Simulation summary

Q: What does PBEsol give for ordered Zn₀.₅Cd₀.₅SnSb₂ (I-4)?
A: The isotropic aggregate V_S is 1.889 km/s and the Debye temperature (elastic) is 196.7 K.

Q: What does HSE06 give for Sc₃AlSe₄Te₂ (C2)?
A: The isotropic aggregate V_S is 2.461 km/s and the Debye temperature (elastic) is 273.6 K.

Task: estimate the MACE-MPA-0 (machine-learned potential) result for W₂Ni₃IrCo₂ (Pm).
Answer: isotropic aggregate V_S 2.936 km/s and Debye temperature (elastic) 422.5 K

Task: estimate the MACE-MPA-0 (machine-learned potential) result for ordered FeCo₂Si₀.₅Ge₁.₅ (Pmm2).
Answer: isotropic aggregate V_S 2.940 km/s and Debye temperature (elastic) 421.2 K